Si-N hydrolysis in Si(NHSiH3)3-NH2 (SiN cluster model, aqueous, ethylenediamine-assisted), 3 additional explicit water molecules, 1 M etchant, associative mechanism | ωB97M-V/C-PCM//B3LYP-D4 (remark: this method missed its lab check; the change with temperature is unreliable; ωB97M-V's Si-N barriers are far below those from measured etch rates) | common logarithm of the transition-state theory (TST) rate per bond per second in 1 molar etchant at 80 °C: 0.6
aqueous-phase Si–O bond scission in the SiO2 model cluster Si(OH)3-OSi(OH)3 by H2O with the assistance of F⁻, 3 additional explicit water molecules, 1 M etchant, associative mechanism | r2SCAN-D4/SMD//B3LYP-D4 (remark: this method missed its lab check; the change with temperature is unreliable) | common logarithm of the transition-state theory (TST) rate per bond per second in 1 molar etchant at 80 °C: 2.9
the aqueous cleavage of the Si-Ge bond of Si(GeH3)(OH)2-GeH3 (a cluster model of SiGe) by water (helped by NH3), 3 further explicit waters, etchant at 1 mol/L, associative path | ωB97M-V/C-PCM//B3LYP-D4 (remark: this method missed its lab check; the change with temperature is unreliable; ωB97M-V's barriers for Ge and SiGe are far above those from measured etch rates) | common logarithm of the transition-state theory (TST) rate per bond per second in 1 molar etchant at 80 °C: 2.5
the aqueous cleavage of the Ge-Sn bond of Ge(OH)3-SnH3 (a cluster model of GeSn) by HF, 3 further explicit waters, etchant at 1 mol/L, associative path | PBE0-D3(BJ)/SMD//B3LYP-D4 (remark: this method missed its lab check; the change with temperature is unreliable) | common logarithm of the transition-state theory (TST) rate per bond per second in 1 molar etchant at 80 °C: -7.5
Si-Cl bond cleavage in Si(SiH3)3-Cl (cluster model of halogen-etched Si) by aqueous OH⁻, direct reaction in 1 M etchant without forming an adduct, 3 extra explicit solvent waters | PBE0-D3(BJ)/SMD//B3LYP-D4 (remark: this method missed its lab check; the change with temperature is unreliable; rough, as its top isn't a saddle) | common logarithm of the transition-state theory (TST) rate per bond per second in 1 molar etchant at 80 °C: 4.4
Si-C cleavage by F⁻(aq) in Si(CH2SiH3)F2-CH2SiH3 (cluster model for SiC or SiCO), 3 additional explicit water molecules, 1 M etchant, associative mechanism | ωB97M-V/C-PCM//B3LYP-D4 (remark: this method missed its lab check; the change with temperature is unreliable; B3LYP-D4 and ωB97M-V disagree, so the saddle may be misplaced) | common logarithm of the transition-state theory (TST) rate per bond per second in 1 molar etchant at 80 °C: -11.3
aqueous cleavage of the Si-C bond of Si(OH)3-CH=CH2 (a cluster model of a low-k film, as made or after a plasma) by OH⁻, 3 additional explicit water molecules, 1 M etchant, associative mechanism | PBE0-D3(BJ)/SMD//B3LYP-D4 (remark: this method missed its lab check; the change with temperature is unreliable; B3LYP-D4 and ωB97M-V disagree, so the saddle may be misplaced) | common logarithm of the transition-state theory (TST) rate per bond per second in 1 molar etchant at 80 °C: -4.2
aqueous cleavage of the Ga-O bond of Ga(OH)2(H2O)-OGa(OH)2(H2O) (a cluster model of Ga2O3) by oxalic acid, pathway with the entering group first bound to the metal, at 1 M etchant with 3 more explicit waters | r2SCAN-D4/SMD//B3LYP-D4 (remark: this method missed its lab check; the change with temperature is unreliable; the metal has fewer neighbors than in many solids, so may react far more easily than its film; the metal may hold too few waters; ωB97M-V's barriers on metals are below measured ones; forms with a further bridge, which can be much lower, were left out) | common logarithm of the transition-state theory (TST) rate per bond per second in 1 molar etchant at 80 °C: 4.7
reaction of the HF2⁻ anion with Si(OH)3–OSi(OH)3 (model compound for SiO2) that cleaves the Si–O linkage in water, 4 additional explicit water molecules, 1 M etchant, associative mechanism | LC-ωPBE-D3(BJ)/SMD//B3LYP-D4 (remark: this method missed its lab check; the change with temperature is unreliable) | common logarithm of the transition-state theory (TST) rate per bond per second in 1 molar etchant at 80 °C: 5.2
reaction of the OH⁻ anion with Si(OH)3–OSi(OH)F2 (model compound for SiO2) that cleaves the Si–O linkage in water, 3 additional explicit water molecules, 1 M etchant, associative mechanism | ωB97M-V/C-PCM//B3LYP-D4 (remark: this method missed its lab check; the change with temperature is unreliable) | common logarithm of the transition-state theory (TST) rate per bond per second in 1 molar etchant at 80 °C: 1.7
the aqueous cleavage of the Si-N bond of Si(NH2)3-N(SiH3)2 (a cluster model of silicon nitride) by H3PO4 with H3O⁺, 3 further explicit waters, etchant at 1 mol/L, its parts already together, associative path | ωB97M-V/C-PCM//B3LYP-D4 (remark: this method missed its lab check; the change with temperature is unreliable; probably overstates the barrier, as another protonated group would leave first; ωB97M-V's Si-N barriers are far below those from measured etch rates) | base-10 logarithm of the per-bond Eyring rate in s⁻¹ at 80 °C and a pre-associated etchant concentration of 1 mol L⁻¹: 1.8 | base-10 logarithm of the per-bond Eyring rate in s⁻¹ at 160 °C and a pre-associated etchant concentration of 1 mol L⁻¹: 3.6
Ge–O hydrolysis (cluster: Ge(OH)3-OGeH3, model for: GeO2, reagent and solvent: water), +3 explicit H2O, pure H2O, associative | ωB97M-V/C-PCM//B3LYP-D4 (remark: this method missed its lab check; the change with temperature is unreliable) | log10 of the pseudo-first-order Eyring rate constant per bond in s⁻¹ at 80 °C in pure water: 0.9 | log10 of the pseudo-first-order Eyring rate constant per bond in s⁻¹ at 160 °C in pure water: 1.2